1. Sc3TiO (Pm-3m, no. 221), fixed Sc3SnO cell: PBEsol density of states within about 0.2 eV of the Fermi level 1.301 states/eV per atom, spin polarisation near the Fermi level -8.27 %
2. AuCuBi2O2S2 (P-4m2): MACE-MPA-0+D3(BJ) (machine-learned potential) formation energy -0.75 eV/atom
3. FePt2Zn (Pmmm, no. 47), spiral magnetic structure, 120° turn angle: LDA magnetic moment 0.00 μB/atom
4. HgCdSTe (R3m, no. 160), ε_biax = +2% in the (0001) plane: Stillinger-Weber (force field) (remark: without LO-TO splitting) highest zone-center phonon 317 cm-1